DFT results

According to r²SCAN+rVV10, CsTl3Te2 [P3m1] has a total magnetic moment per atom of 0.00 μB per atom. According to r²SCAN, K2Pd3O4 [No. 166] has a total magnetic moment per atom of 0.00 μB per atom. According to optB86b-vdW, Ta2Se [No. 129] has a total magnetic moment per atom of 0.00 μB per atom. At the r²SCAN+rVV10 level, BaI3Br [P21] shows a total magnetic moment per atom of 0.00 μB per atom. At the r²SCAN+rVV10 level, LiLuI3 [P6322] shows a total magnetic moment per atom of 0.00 μB per atom. According to r²SCAN, thallium(I) phosphate [No. 173] has a total magnetic moment per atom of 0.00 μB per atom. At the r²SCAN+rVV10 level, tellurium dioxide [No. 19] shows a total magnetic moment per atom of 0.00 μB per atom. According to r²SCAN, PtBeSi [No. 129] has a total magnetic moment per atom of 0.00 μB per atom. According to r²SCAN, Re3N [No. 187] has a total magnetic moment per atom of 0.00 μB per atom. According to r²SCAN+rVV10, PbTe2F10 [No. 115] has a total magnetic moment per atom of 0.00 μB per atom. According to r²SCAN, HfO(ClO2)2 [No. 20] has a total magnetic moment per atom of 0.00 μB per atom. At the r²SCAN level, Ba2Au [Pnma] shows a total magnetic moment per atom of 0.00 μB per atom.